{"formula": "cubic zinc sulphide", "case": "Fe_Zn center", "xc": "DFT-r2SCAN", "d_min(Fe–S), q = +1 [Å]": 2.30, "off-center displacement of Fe (charge state +1) [Å]": 0.02, "d_min(Fe–S), q = 0 [Å]": 2.34, "off-center displacement of Fe (charge state 0) [Å]": 0.02, "d_min(Fe–S), q = -1 [Å]": 2.32, "off-center displacement of Fe (charge state -1) [Å]": 0.01}